Simulation summary

With PBEsol ΔSCF on r2SCAN+rVV10 geometries, we obtain for a surface Ta atom (bonded to H and 3 N, and to 2 C and S of the adsorbate; 0.1 Å above the adsorbate-free surface's top heavy atom) beside reacted EtSH (split into C2H5 (on Ta), S (on Ta) and H (on Ta)) on bare θ-TaN(0001), ending in Ta (surface coverage 1.12 nm⁻²) (remark: its lab check passed, but had no case like this; the surface is metastable, as it has a lower form; its calibration, in a metal, may not carry over; other products may be lower) a Ta 4f7/2 core-level binding energy relative to EF (calibrated against one experimental peak) of 23.15 eV.

Calculations on a surface Ta atom (bonded to 10 Ta, and to O of the adsorbate; 0.1 Å above the adsorbate-free surface's top heavy atom; one of 3 alike) beside adsorbed atomic O on bare Ta(110) slab (surface coverage 0.81 nm⁻²) with PBEsol ΔSCF on r2SCAN+rVV10 geometries yield a Ta 4f7/2 core-level binding energy relative to EF (calibrated against one experimental peak) of 22.32 eV and a Ta 4f7/2 chemical shift referenced to the substrate's own Ta 4f7/2 line of 0.75 eV.